| Formula | Symmetry | Case | Method | Remark | Result |
|---|---|---|---|---|---|
| shorted FeCAP made of (001)-oriented Pca21 Hf₀.₅Zr₀.₅O₂ and W(110) electrodes | - | 8-cation-layer ordered-alloy film, bcc-W electrodes strained to the film lattice, monodomain, sharp interfaces, P relative to cubic fluorite, topmost cation layer fully substituted with La, 1/2 O vacancies at the top interface per cation in that layer, P pointing away from the top electrode | PBEsol on r2SCAN+rVV10 geometries | not checked against measurements | out-of-plane E-field in the film (negative if depolarizing) -1.8 MV/cm |
| C vacancy near the interface of SiO2 on 4H-SiC(1-100) | - | site coordinated to 4 Si in the 4H-SiC layer, at a distance of 5.6 Å from interface 1 | TASK | one site in one model; not converged with the cell's size; an unsure charge correction; the same calculation in HSE06 missed its lab check | U_eff (q = -1) -1.07 eV; U_eff (q = -2) 0.74 eV; U_eff (q = -3) 0.21 eV |
| amorphous InGaZnO4 of low density (4.75 g/cm³) | - | O atom (bonded to 1 In, 1 Ga and 1 Zn; 2.69 Å from the defect) at interstitial H (charge -1; as a hydroxyl; nearest metals Zn at 2.4 Å, Zn at 2.4 Å, Zn at 2.5 Å, Zn at 2.5 Å and Ga at 2.6 Å) | r²SCAN | such values missed their lab check; a learned potential made the glass; it may ionize in a larger cell; metals trap two of the electrons, and in HSE06 such forms are almost never as stable as charge +1 | ¹⁷O C_Q 3.73 MHz; η (EFG) 0.76 |
| H-terminated Si(100)-(2×1), one H per surface dimer atom | - | reaction Si-H* + PH3 → Si-PH2* + H2, cell footprint 1.18 nm², gas pressure set to 10 Pa | transition-state theory on ωB97M-V//r2SCAN+rVV10 | r2SCAN+rVV10 missed its lab check on sticking probabilities; with estimated vibrations | lg(r_net / s⁻¹) per site, competing pathways excluded, T = 150 °C -26.2; lg(r_net / s⁻¹) per site, competing pathways excluded, T = 250 °C -20.9; lg(r_net / s⁻¹) per site, competing pathways excluded, T = 350 °C -17.3; lg(r_net / s⁻¹) per site, competing pathways excluded, T = 450 °C -14.7 |
| single copper adatom on Ru(0001) whose surface layer is a quarter Mn | - | - | transition-state theory on PBEsol | not checked against measurements; the added element's arrangement is assumed | single-path hopping rate in the most favorable direction at 25 °C 1.8e+09 s⁻¹; single-path hopping rate in the most favorable direction at 100 °C 7.3e+09 s⁻¹; single-path hopping rate in the most favorable direction at 250 °C 3.7e+10 s⁻¹; single-path hopping rate in the most favorable direction at 400 °C 9e+10 s⁻¹ |
| gas-phase reaction TiCl3(NEtMe) → TiCl3(NHMe) + C2H4 | - | - | r2SCAN-D4//PBE0-D3(BJ) | not checked against measurements | enthalpy of activation, ΔH‡, at T = 298 K for one step 275.8 kJ/mol |
| splitting of chemisorbed SiBrCl₂ into adsorbed SiBrCl and a chlorine adatom on Si-terminated MoSi₂(112) with the tetragonal structure | - | - | r2SCAN+rVV10//rev-vdW-DF2 | the same calculation in rev-vdW-DF2 missed its lab check; the saddle is mainly another motion than the bond's breaking | E_TS − E_IS, with the adsorbed reactant as initial state 0.23 eV |
| AlF₃ bulk phase | R-3c | etch reaction AlF3(s) + 3 HCl(g) → AlCl3(g) + 3 HF(g) | RPBE//r2SCAN+rVV10 | only r2SCAN+rVV10 has a lab check's verdict | net reaction energy per atom removed 2.43 eV |